Task: estimate the r²SCAN+D3(BJ) result for I_Se in monoclinic In₂TeSe (#8) (1 out of 9).
Answer: cell length a 12.04 Å, b-axis length 4.363 Å, c 4.831 Å, average distance from the dopant site to its 3 nearest neighbors 3.118 Å and volumetric strain based on volume per atom -0.199 %

Task: estimate the r²SCAN+D3(BJ)-ATM result for N_C (next to 1 Si and 3 W) in trigonal NbWSi₂C₄ (#156) (1 out of 16).
Answer: substitutional energy -1.65 eV

Q: What does AM05 give for the rhombohedral Ru(112̄0) surface (#166) (4.0-Å-thick slab)?
A: The density of states within about 0.2 eV of the Fermi energy is 1.528 states/eV per atom.

Q: What does HSE give for Ge_Ga (site 3 of 3) in orthorhombic Ga₃AlP₃As (#25) (1 out of 12)?
A: The calculated largest spacing between adjacent energy levels near the Fermi level is 1.562 eV and the calculated E_gap (HOMO-LUMO) is 0.000 eV.